DFT results

- PbSiBi2 (space group P3m1, no. 156): PBE (remark: doubtful: it includes the strain energy of another functional's geometry) heat of formation 0.35 eV/atom
- LaLi3PSb (space group P3m1, no. 156), at the lattice parameters of Li3LaPAs: SevenNet-0 (machine-learned potential) (remark: without LO-TO splitting) highest-frequency Γ mode without LO–TO splitting 389 1/cm
- Au6Cs4S5 (space group P31m, no. 157): r2SCAN theoretical energy gap 2.58 eV
- Ag2S (space group Cmcm), -1.5% biaxial strain in the (001) plane: RPBE elastic strain energy 2.063 meV/atom, mean in-plane normal stress in the tension-positive convention -1.101 GPa
- GaAl2Sb3 (space group P3m1): PBE bulk modulus K 48 GPa
- AlGaCu2O4 (space group P-3m1, no. 164), +2% (0001) biaxial strain, out-of-plane dimension fixed: LDA conduction-band effective mass 0.52 mₑ
- Zn5CdMg2O8 (space group Cm, no. 8): PBEsol theoretical lowest direct band-gap energy E_dir 0.814 eV
- AlGa2N3 (space group P-3m1, no. 164): PET-OMat-S (machine-learned potential) atomic volume 9.3 Å³ per atom
- ordered ZnSe0.5S0.5 (space group P3m1, no. 156), -1% uniaxial strain parallel to [11-20]: r²SCAN+D3(BJ)-ATM static k value 8.7
- K2TaBiO6 (space group P4/mmm): LDA (remark: doubtful) density of electronic states g(E) within roughly 0.2 eV on either side of the Fermi level 0.273 states/eV per atom
- AuCsO2 (space group Cmcm, no. 63): PBE atomic volume 26.4 Å³ per atom
- In2Ni5As (space group Pbam, no. 55): PBE atomic volume 13.8 Å³ per atom